First-principles data

r²SCAN+rVV10 gives ZnIn2SnAs4 (I-42m, No. 121) an elongation of the Wulff shape of 1.05, a Wulff shape flatness of 1, a percentage of total facet area from the dominant form in the equilibrium morphology of 52 %, a weighted surface energy of the Wulff shape of 0.767 J m⁻², a nanoparticle formation energy (size 5 nm) of -0.136 eV atom⁻¹ and a Wulff shape sphericity Ψ of 0.94.
r²SCAN+rVV10 predicts that Ag2CdSnSe3S (Pc, No. 7) has a K0 of 50 GPa.
r²SCAN predicts that the (100) surface of copper germanium telluride (Cu2GeTe3) (Cc, No. 9) has a specific surface energy of 0.35 J m⁻².
r²SCAN predicts that B at an interstitial site in TcPt8 (I4/mmm, No. 139) has a B binding energy (one added atom) of 0.04 eV, a relaxation volume of one B interstitial of 10.1 Å^3 and a change in total magnetic moment of the cell on adding one B atom of 0.37 μ_B.
the study of a defect in HSE06 (with r²SCAN's lattice and size correction) gives a Ba-on-K substitution in K4SrU3O12 (Im-3m, No. 229) a min(ET − EV, EC − ET) for the deepest defect level in HSE06 of 1.32 eV and a dopant donor level below the CBM (HSE06) of 1.32 eV.
r²SCAN gives interstitial N in GdH2 (Fm-3m) a N binding energy (one added atom) of 1.64 eV, a relaxation volume of one N interstitial of 2.4 Å^3 and a change in total magnetic moment of the cell on adding one N atom of 0.00 μ_B.
r²SCAN gives NiPd2Te2 (Ibam) a surface energy of the most stable facet and termination of 0.19 J m⁻² and a work function Φ for the most stable facet and termination of 4.61 eV.
r²SCAN gives Nb3Co (Pm-3n, No. 223) a ρ of 8.60 g cm⁻³, an E_hull (compound itself excluded from the hull) of 58 meV per atom, an atomisation energy per atom of 6.02 eV atom⁻¹ and a total density of states (TDOS) at EF of 0.64 per eV per atom.